CH3CHOH adsorbed on the (0001) surface of Ru precovered with 3.1 Me-amd per nm², 1.59 nm² cell, Me-amd: N,N'-dimethylacetamidinate by rev-vdW-DF2 -> net QTAIM charge on the adsorbate -0.34 e, adsorption-induced work function change 0.06 eV, highest harmonic vibrational frequency of the adsorbate 3137 1/cm
InGaZnO4 in the amorphous state, O atom (bonded to 3 In, 1 Ga and 1 Zn; 2.48 Å from the defect) at an O vacancy with one H 2.3 Å away (charge +1; as H on metal; the missing O was bonded to 1 In, 1 Ga and 2 Zn; the metals nearest to the vacant site are Ga at 2.0 Å, Zn at 2.2 Å, Zn at 2.4 Å, In at 3.0 Å and Ga at 3.1 Å) by DFT-r2SCAN (remark: not checked against measurements; a learned potential made the glass; without the cell's charged background, about 0.2 eV higher per unit of positive charge; with the core hole its sign may differ) -> O 1s XPS binding energy shift (initial-state approximation) referenced to the mean of all O sites in the defect-free film -0.28 eV, initial-state oxygen 1s core-electron binding energy minus that of the same atom without the defect -0.37 eV
monoclinic hafnium(IV) oxide (P2_1/c), Sn_{Hf}–Sn_{Hf}, minimum-energy configuration at every charge state by DFT-HSE06 (remark: the supercell may bias an open shell's anisotropy; not checked against measurements) -> (+1/0) charge transition level above the VBM at -1.5% hydrostatic volume change 0.207 eV, (+1/0) charge transition level above the VBM at +1.5% hydrostatic volume change 0.245 eV, Fermi level above EV at which the stable charge state changes between +1 and 0, with -2% biaxial strain in the (001) plane 0.216 eV, Fermi level above EV at which the stable charge state changes between +1 and 0, with +2% biaxial strain in the (001) plane 0.278 eV, ε(+1/0) − E_VBM under [100] uniaxial stress at -1% strain 0.224 eV, ε(+1/0) − E_VBM under [100] uniaxial stress at +1% strain 0.222 eV
bare W(110), C atom (bonded to H and 2 C, and to 2 W of the surface; C-C 1.44 to 1.46 Å, C-surface W 2.54 to 2.62 Å) of intact adsorbed benzotriazole, coverage 0.88 per nm² by r2SCAN ΔSCF on r2SCAN+rVV10 geometries (remark: its lab check passed, but had no case like this) -> C 1s binding energy (referenced to the Fermi level, calibrated to one measured line) 284.58 eV
N diffusion along the symmetric tilt grain boundary of hcp Ti with boundary plane (10-11) and tilt axis [1-210] by RPBE (remark: the same calculation in r2SCAN missed its lab check) -> energy of substitutional N above the most favourable N configuration there 1.45 eV, ΔE(N_i) relative to the most stable N state there 0.00 eV
CH3CH2OH adsorbed on Rh(111) precovered with 2.5 Me-amd per nm², 1.57 nm² cell, Me-amd: N,N'-dimethylacetamidinate by r2SCAN+rVV10//rev-vdW-DF2 (remark: the same calculation in rev-vdW-DF2 missed its lab check on clean surfaces; the slab's lower magnetic state isn't used; the clean surface's cell may differ in width; it binds differently on the clean surface) -> adsorption energy difference from the bare surface (positive if weaker) 0.01 eV
tetragonal lead(II) titanate (P4mm), point defect Be_{Ti}, μi = μi(pure element) for every species by DFT-HSE06 (remark: a hybrid suits this metal reservoir poorly; not checked against measurements) -> formation energy with the Fermi level at midgap 4.15 eV, equilibrium charge state for a mid-gap Fermi level -2 e, E_f(q = 0, EF = E_VBM) 6.21 eV, E_f(q = -2, EF = E_VBM) 7.27 eV
HN(CH3)2 on the (001) face of Al/Cu-terminated η2-CuAl in the b < c < a setting by optB88-vdW//rev-vdW-DF2 (remark: the same calculation in rev-vdW-DF2 missed its lab check on binding energies) -> Gibbs adsorption energy within the harmonic approximation at 200 °C and 10 Pa -0.15 eV, Gibbs adsorption energy within the harmonic approximation at 300 °C and 10 Pa 0.10 eV, Gibbs adsorption energy within the harmonic approximation at 400 °C and 10 Pa 0.35 eV
diamond (carbon), point defect Pd_{C}, total magnetic moment 2 μB for q = 0 and 3 μB for q = -1 by DFT-r2SCAN (remark: the spin is unsure; such values missed their lab check) -> energy released on relaxing charge state 0 from the equilibrium geometry of charge state -1 to its own 0.19 eV, Huang–Rhys factor in charge state 0, starting from the geometry of charge state -1 4.8, 1D effective phonon energy ħΩ, charge 0, 0/-1 CCD 41 meV, energy released on relaxing charge state -1 from the equilibrium geometry of charge state 0 to its own 0.18 eV, Huang–Rhys factor in charge state -1, starting from the geometry of charge state 0 4.7, 1D effective phonon energy ħΩ, charge -1, 0/-1 CCD 38 meV
neutral hydrolysis in water of the Si–C linkage in Si(OH)3–CF3 (cluster model of a low-k film as made or after plasma exposure), model with 3 extra explicit waters, reacting associatively in pure water by PBE0-D3(BJ)/SMD//B3LYP-D4 (remark: this method missed its lab check) -> Gibbs free energy barrier at 25 °C (largest rise from the reactants or any preceding minimum) 97.9 kJ/mol, log10 of the Eyring rate constant per bond (s⁻¹) in pure water at 25 °C -4.4
F on O's site in amorphous In-Ga oxide (In:Ga = 1:2), mean over sites by DD-PBE0 (remark: a learned potential made the glass; not checked against measurements; a lower hop is often missed; one hop doesn't show how mobile it is; the sites that gave a value needn't be typical) -> minimum single-hop activation energy for F migration, q = +1 1.74 eV
trigonal tantalum heminitride (Ta2N) (P-31m), point defect Y_{Ta}, element-rich limits at μi = μi(pure element) or where a vacancy formation energy reaches zero, other compounds neglected by PBEsol on r2SCAN geometries (remark: not checked against measurements) -> solution energy of Y under Ta-rich conditions, relative to bulk Y 0.51 eV, solution energy of Y under N-rich conditions, relative to bulk Y -1.08 eV
Mo(N(CH3)2)4* → Mo(CH3NCH2)(N(CH3)2)3* + H* over Mo(110) at 9.1 preadsorbed CO per nm², surface cell area 1.75 nm² by harmonic transition-state theory on r2SCAN+rVV10//rev-vdW-DF2 (remark: the same calculation in rev-vdW-DF2 missed its lab check on clean surfaces' barriers; may be too fast, as any rise to the separated fragments isn't counted) -> lg(k_fwd/s⁻¹) at 200 °C 10.9, lg(k_fwd/s⁻¹) at 300 °C 11.3, lg(k_fwd/s⁻¹) at 400 °C 11.6
amorphous ternary oxide containing indium and gallium in a mole ratio of 1 to 1, O atom (bonded to 2 In and 1 Ga at 1.83 to 2.11 Å), defect-free, melt-quenched sample 8 by r2SCAN with semicore states (remark: such values missed their lab check; a learned potential made the glass) -> ¹⁷O quadrupole coupling constant (C_Q) 5.48 MHz
w-AlN(0001) capacitor (Al(111) electrodes, shorted, V = 0), 8 cation planes thick, fcc Al strained to fit the film, abrupt single-domain model, polarized from bottom to top, with one N vacancy in the layer of cation plane 6 from the bottom, one per 58 Å², neutral cell, planes counted from the interface that the polarization points away from by r2SCAN+rVV10 (remark: not checked against measurements; an electrode reconstructed) -> average cation charge from Bader analysis in cation layer 7 2.39 e, average cation charge from Bader analysis in cation layer 8 2.04 e
dimerized (100) face of Si0.5Ge0.5, each dimer carrying OH on its silicon atom and H on its germanium atom, with the OH groups zigzagging from side to side along the row, C atom (in C4F6; bonded to 2 F and C) of reacted hexafluorobutadiene (inserted into a surface Ge-Si bond), adsorbate coverage of 0.82 per nm² by r2SCAN ΔSCF on r2SCAN+rVV10 geometries (remark: not checked against measurements; one random arrangement of the alloy; other products may be lower; less sure, as electrons probably drifted into a level that the hole pulls down) -> C 1s CLS vs. the C site with 2 F and one C as bonded neighbors in gas-phase C4F6 -2.19 eV, ΔBE_final-state(C 1s) vs. C bonded to 2 F and C in C4F6(g) -1.76 eV
hydroxyl-terminated α-Al2O3(0001) at a bridging OH coverage of 15.3 nm⁻², C atom (in a molecule with no bond to the surface; bonded to H, 2 C and Zr; one of 5 alike) of intact adsorbed ZrCp(NMe2)3, adsorbate coverage of 0.73 per nm² by PBEsol ΔSCF on r2SCAN+rVV10 geometries (remark: its lab check passed, but had no case like this) -> binding energy Eb of the carbon 1s level with respect to the vacuum level of the surface without adsorbates (calibrated to one measured line) 288.90 eV
rutile magnesium difluoride (P4_2/mnm), point defect Au_{i} by DD-RSH-CAM (remark: a further charge may be stable; a lower state may be missing; the carriers may be the host's own; a charge may not be stable; the guest may have taken a host atom's site; this method missed its lab check) -> highest stable charge state 3 e
solid PbF2 (Fm-3m), etch reaction PbF2(s) + 2 NH3(g) → PbF2(NH3)2(g) by ωB97M-V//r2SCAN+rVV10 (remark: only r2SCAN+rVV10 has a lab check's verdict) -> overall ΔE per removed atom 0.96 eV
hydroxylated α-cristobalite SiO2(101) (single silanols, 4.9 OH/nm²), band of the Si-O stretch of OH bonded to Si (mixed with the bend of OH bonded to Si; motion of the slab's own bonds; the higher in wavenumber of 2 such; one mode per cell) at the reacting site before the step O-SiMe3* + SiH(NMe2)3 → O-SiH(NMe2)2* + SiMe3(NMe2) (earlier: SiMe3(NMe2) binds at O-H and loses NMe2 as HNMe2), cell area 1.6 nm² by DFT-PBEsol (remark: such values missed their lab check in r2SCAN+rVV10) -> vibrational frequency in the harmonic approximation 928 1/cm
rhombohedral bismuth triselenide, Ce on the Bi site by DFT-HSE06 (remark: a further charge may be stable; this method missed its lab check) -> only stable charge state 0.00 e
2-atom magnesium nucleus on the clean RuO2(110) surface, lowest-energy flat-lying configuration by DFT-PBEsol (remark: the slab's magnetism may be an artefact) -> r_min(Mg-Mg) within the cluster 3.33 Å, shortest distance to a surface O atom 2.07 Å, total Hirshfeld spin moment of the cluster 0.0 Bohr magnetons, energy to detach the cluster from the support with its shape held frozen (positive if bound) 6.11 eV
the reaction Ta(CH3O)5(NH2)* → Ta(CH3O)5(NH)* + H* on N-terminated ε-TaN(10-11) by r2SCAN+rVV10//rev-vdW-DF2 (remark: this method puts whole depositions too far uphill) -> reaction energy E_rxn, non-interacting separate adsorbates -1.77 eV
bare (11-20) face of 4H-SiC, Cl atom (in ClH2Si; bonded to Si, and to Si of the surface) of reacted SiH2Cl2 (split into ClH2Si (on C and Si) and Cl (on Si)), adsorbate coverage of 0.93 per nm² by r2SCAN ΔSCF on r2SCAN+rVV10 geometries (remark: its lab check passed, but had no case like this; other products may be lower) -> binding energy Eb of the chlorine 2p3/2 level with respect to the vacuum level of the surface without adsorbates (calibrated to one measured line) 206.06 eV
bare Ir(111) surface, ordered monolayer of the phosphonic acid C2H7O3P (R-PO(OH)2 → RPO3H* + ½ H2, R = ethyl), surface density 5.24 molecules per nm², 1 in each cell by r2SCAN+rVV10 on rev-vdW-DF2 geometries (remark: not checked against measurements; a thicker slab probably binds a little more strongly) -> reaction energy per molecule relative to the uncoated surface and gas-phase molecules (negative = favorable) -1.62 eV
ethanethiol inhibitor adsorbed on uncovered Nb(110), coverage 0.81 × 10¹⁴ cm⁻², molecular state by vdW-DF2 (remark: the same calculation in r2SCAN+rVV10 missed its lab check; at best metastable, as a reacted form is lower in r2SCAN+rVV10) -> adsorption energy (negative if bound) -1.04 eV
CO* on Al/Rh-terminated RhAl(110) precovered with 4.0 Al(CH3)/nm², surface cell area 1.01 nm² by RPBE//rev-vdW-DF2 (remark: the same calculation in rev-vdW-DF2 missed its lab check on clean surfaces) -> adsorption energy E_ads (negative = bound) -1.47 eV, adsorption energy difference from the bare surface (positive if weaker) 0.05 eV
amorphous In-Ga-Zn oxide (In:Ga:Zn = 3:2:1), O atom (bonded to 1 Ga and 2 Zn; 3.37 Å from the defect) at an O vacancy (charge +2; the missing O was bonded to 2 In, 1 Ga and 1 Zn; nearest metals In at 2.4 Å, In at 2.5 Å, Ga at 2.6 Å, Zn at 2.9 Å and Zn at 3.0 Å) by DFT-r2SCAN (remark: such values missed their lab check; a learned potential made the glass) -> ¹⁷O quadrupole coupling constant (C_Q) 5.13 MHz, η (EFG) 0.50
amorphous ternary oxide containing gallium and zinc in a mole ratio of 1 to 5, O atom (neighbours Zn at 1.97 Å (which has 3 O), Zn at 1.98 Å (4 O), Zn at 1.98 Å (3 O), Zn at 1.98 Å (4 O); 2.65 Å from the defect) at an O vacancy (charge 0; the missing O was bonded to 4 Zn; nearest metals Zn at 1.5 Å, Zn at 1.8 Å, Zn at 1.9 Å, Zn at 2.5 Å and Zn at 3.3 Å), convolved with a 1 eV broadening function, energies calibrated on the observed peak of ZnO by r2SCAN with half a core hole (remark: such values missed their lab check; a learned potential made the glass) -> rising-edge energy at 0.25 Mb in the O K-edge absorption spectrum 531.50 eV, intensity-weighted mean energy of the O K-edge absorption (528–548 eV) 539.10 eV, O K-edge XAS peak position (1st of 4 peaks) 533.5 eV, E_peak (O K-edge XAS, 2nd of 4 peaks) 538.1 eV, O K-edge XAS peak energy E_peak (3rd of 4) 543.3 eV, E_peak (O K-edge XAS, peak 4 of 4) 546.7 eV
gaseous Nb(iPr)F4, name: tetrafluoro(isopropyl)niobium by ωB97X-D3(BJ) -> r(Nb-C) (center to ligand) 2.123 Å, distance from the Nb centre to the nearest ligand F atom 1.848 Å, longest Nb–F distance from the central atom to a ligand 1.877 Å, smallest angle subtended at niobium by its carbon and fluorine neighbours 86 °, widest C–Nb–F angle 117 °, narrowest F–Nb–F angle 90 °
hexagonal lanthanum sesquioxide, H_{i}–N_{O}, charge -1, spin 1/2, on the O site with 6 La at a mean 2.73 Å, about C3v symmetry, nucleus: La with 7 O at 2.33 to 2.75 Å, 5.87 Å from the atom with the most spin, mean of 3 alike by PBEsol on HSE06 geometries (remark: hardly checked against measurements for such a metal; this charge is never the stable one; the orbital term is left out, and may be large; the isotropic part lacks core polarization) -> isotropic hyperfine constant a_iso of ¹³⁹La 12.1 MHz, anisotropic ¹³⁹La hyperfine coupling constant b (A∥ = a + 2b) -0.24 MHz
amorphous ternary oxide containing indium and gallium in a mole ratio of 1 to 5, O atom (bonded to 3 Ga; 3.54 Å from the defect) at an O vacancy (charge +2; the missing O was bonded to 1 In and 2 Ga; nearest metals Ga at 1.7 Å, Ga at 2.3 Å, In at 2.5 Å, Ga at 3.0 Å and Ga at 3.2 Å) by DFT-r2SCAN (remark: not checked against measurements; a learned potential made the glass; without the cell's charged background, about 0.2 eV higher per unit of positive charge; with the core hole its sign may differ) -> O 1s XPS binding energy shift (initial-state approximation) referenced to the mean of all O sites in the defect-free film 0.46 eV, initial-state oxygen 1s core-electron binding energy minus that of the same atom without the defect 0.01 eV